Computed values

[DFT-r2SCAN] ZrAl3 (space group I4/mmm, no. 139), D0₂₃ structure, (001)[110] shear, all other stresses relaxed: change in volume when sheared to 19.2% strain = 3.2 %, change in volume when sheared to 21% strain = 3.8 %, change in volume when sheared to 24.5% strain = 5.1 %
[DFT-r2SCAN] PtAl2 (space group Fm-3m), fluorite-type structure, in shear on (001) along [100], other stresses relaxed (remark: past the first instability in r2SCAN): change in volume when sheared to 8.8% strain = -0.2 %
[DFT-r2SCAN] AuSn (space group P63/mmc), NiAs-type structure, in shear on (10-10) along [-12-10], other stresses relaxed: change in volume when sheared to 1.4% strain = 0.0 %, change in volume when sheared to 3.5% strain = 0.0 %, change in volume when sheared to 7% strain = -0.1 %, change in volume when sheared to 10.5% strain = -0.2 %, change in volume when sheared to 14% strain = -0.3 %, change in volume when sheared to 17.5% strain = -0.3 %
[DFT-r2SCAN] Ge (space group Fd-3m, no. 227), ordered substitutional alloy with Sn occupying 1/16 of the Ge sites, neutral Ge15Sn supercell, space group F-43m, (111)[11-2] shear, all other stress components relaxed: change in volume when sheared to 21% strain = -0.7 %, change in volume when sheared to 24.5% strain = -1.1 %, change in volume when sheared to 28% strain = -1.8 %, change in volume when sheared to 31.5% strain = -2.2 %, change in volume when sheared to 35% strain = -3.0 %, change in volume when sheared to 38.5% strain = -3.8 %
[DFT-r2SCAN] BP (space group F-43m), in shear on (111) along [1-10], other stresses relaxed: change in volume when sheared to 21% strain = -0.1 %, change in volume when sheared to 24.5% strain = -0.3 %, change in volume when sheared to 28% strain = -0.7 %, change in volume when sheared to 31.5% strain = -0.9 %, change in volume when sheared to 35% strain = -1.0 %, change in volume when sheared to 38.5% strain = 0.2 %
[DFT-r2SCAN] BAs (space group F-43m, no. 216), shear plane (110), shear direction [001], remaining stresses zero: change in volume when sheared to 21% strain = 3.4 %, change in volume when sheared to 23.6% strain = 5.2 %, change in volume when sheared to 24.5% strain = 5.9 %, change in volume when sheared to 26.2% strain = 7.6 %, change in volume when sheared to 28% strain = 27.6 %
[DFT-r2SCAN] In2O3 (space group Ia-3, no. 206), bixbyite-type, (011)[1-11] shear, remaining stresses relaxed: change in volume when sheared to 1.4% strain = 0.0 %, change in volume when sheared to 3.5% strain = 0.0 %, change in volume when sheared to 7% strain = -0.1 %, change in volume when sheared to 10.5% strain = -0.2 %, change in volume when sheared to 14% strain = -0.3 %, change in volume when sheared to 17.5% strain = -0.4 %
[DFT-r2SCAN] RhSi (space group P2_13, no. 198), B20 structure, (001)[100] shear, other stresses relaxed: change in volume when sheared to 1.4% strain = 0.0 %, change in volume when sheared to 3.5% strain = 0.1 %, change in volume when sheared to 7% strain = 0.2 %, change in volume when sheared to 10.5% strain = 0.5 %, change in volume when sheared to 14% strain = 0.9 %, change in volume when sheared to 15.8% strain = 1.2 %